Within DFT (r2SCAN), a neutral N monovacancy in Ta₄N₃ (space group I4/mmm) (most favorable of the nonequivalent N sites, with pure N as the reference for the removed atom) (remark: not checked against measurements) is found to have a defect formation enthalpy ΔHf of 1.89 eV.